Computed values

CaSbAsO6 (space group P312); OFR2; formation energy from the elements: -1.87 eV per atom
MnW3 (space group Fm-3m); HSE; formation energy from the elements: 0.32 eV per atom
SnAu (space group Cmcm); LAK (remark: doubtful: it includes the strain energy of another functional's geometry); formation energy from the elements: 0.08 eV per atom; vs experimental value: SnAu (hexagonal, P63/mmc): formation enthalpy = -30.5 kJ/mol (298 K)
ZnKNaS2 (space group P3m1); HSE; formation energy from the elements: -0.73 eV per atom
Rh2RuTa (space group P4/mmm); GGA-PBEsol; formation energy from the elements: -0.48 eV per atom
AlInY4 (space group P-6m2); TM; formation energy from the elements: -0.37 eV per atom
FrRbK2OI2 (space group I4mm); r²SCAN; formation energy from the elements: -1.57 eV per atom
Zn3Hg2S2Se3 (space group R3m); HSE; formation energy from the elements: -0.62 eV per atom
HgSnCs2Cl6 (space group R-3); r²SCAN; formation energy from the elements: -1.54 eV per atom
ilmenite CdSnO3 (space group R-3); r2SCAN+rVV10; formation energy from the elements: -1.71 eV per atom
SnPtS4 (space group Imma); MS0 (remark: doubtful: it includes the strain energy of another functional's geometry); formation energy from the elements: -0.42 eV per atom
PtRh3 (space group Pm-3m); WC; formation energy from the elements: -0.02 eV per atom
Sr4Rb3KAs4 (space group I4mm); r²SCAN; formation energy from the elements: -0.98 eV per atom
In5P3As2 (space group I-4m2); SOGGA; formation energy from the elements: -0.15 eV per atom
In2Rh (space group Cmc2_1); HSE; formation energy from the elements: -0.46 eV per atom
HfSi2C3 (space group P3m1); r2SCAN+D3(BJ)-ATM; formation energy from the elements: -0.23 eV per atom
SnBaSSe (space group Pmm2); r²SCAN; formation energy from the elements: -1.39 eV per atom
Mg3Zn2O5 (space group C2/m); MS0; formation energy from the elements: -2.30 eV per atom
TaTiVO6 (space group P4_2nm); HSE (remark: doubtful: it includes the strain energy of another functional's geometry); formation energy from the elements: -3.01 eV per atom
NbSn2PtTe8 (space group P2/m); r²SCAN (remark: doubtful: it includes the strain energy of another functional's geometry); formation energy from the elements: -0.25 eV per atom
Nb2TaMo2 (space group I4/mmm); PET-OMat-S (machine-learned potential); formation energy from the elements: -0.05 eV per atom
Zr2PtS3Se3 (space group P3m1); HSE06+D3(BJ); formation energy from the elements: -1.29 eV per atom
SnVTi2 (space group Ama2); AM05 (remark: doubtful: it includes the strain energy of another functional's geometry); formation energy from the elements: -0.24 eV per atom
Hg3CdSSe2Te (space group Cm); rVV10 (remark: doubtful: it includes the strain energy of another functional's geometry); formation energy from the elements: -0.20 eV per atom
CaGa2Se4 (calcium selenogallate) (space group P-42m); PBEsol+D3(BJ); formation energy from the elements: -0.82 eV per atom
CsScTe2 (space group R-3m); r²SCAN; formation energy from the elements: -1.48 eV per atom
NaN3 (sodium azide) (space group R-3m), started as R3m; WC; formation energy from the elements: -0.13 eV per atom; vs experimental value: formation enthalpy = 21.7 kJ/mol (298.15 K)
Zr3HfNa2N6 (space group Cm); r²SCAN; formation energy from the elements: -1.62 eV per atom
ZnCd2CaTe4 (space group I-4); r²SCAN; formation energy from the elements: -0.80 eV per atom
ScZrY2P2 (space group Immm); r²SCAN; formation energy from the elements: -1.18 eV per atom
Nb3Ru4Cu (space group I4/mmm); MACE-MPA-0 (machine-learned potential); formation energy from the elements: -0.18 eV per atom
AgPd5Si (space group P4/mmm); PET-OMat-S (machine-learned potential); formation energy from the elements: -0.35 eV per atom